| Formula | System | Theory | Remark | Thermodynamically stable charge state with E$_F$ at the valence band maximum of amorphous Al$_2$O$_3$ [e] | Defect charge state with the Fermi level at the conduction band edge of amorphous Al$_2$O$_3$ [e] |
|---|---|---|---|---|---|
| V_O defect in the interface region of a-Al$_2$O$_3$ on a-SiO$_2$ | 1.7 Å into the amorphous SiO2 from interface 1, at a site bonded to 2 Si | r²SCAN | one site in one model; shallow levels aren't counted | 2 | 0.00 |